Task: estimate the r2SCAN result for RbAgHfS₃ in P2₁/m, monoclinic.
Answer: atomic volume 24.6 A^3/atom

Q: What does r2SCAN give for Sr₅Ir₆O₁₈ in Im-3, cubic?
A: The absorption cross section per particle volume (C_abs/V) for a small sphere immersed in water, 400 to 700 nm is 7.7 μm²/μm³ and the absorption cross section per particle volume (C_abs/V) for a small sphere immersed in water, 700 to 1350 nm is 17 μm²/μm³.